Formula  Case  Theory  Remark  Harmonic wavenumber [cm-1]
OH-terminated α-cristobalite SiO₂(101) with 4.9 single Si-OH groups per nm²  band of the C-C stretch of CH3 bonded to C (mixed with the C-C stretch of CH2 bonded to C and Si; one mode per cell) at the reacting site after the step O-H* + Si(nPr)Cl3 → O-Si(nPr)Cl2* + HCl, 1.6 nm² cell  DFT-PBEsol  such values missed their lab check in r2SCAN+rVV10; the product may have lower forms  1033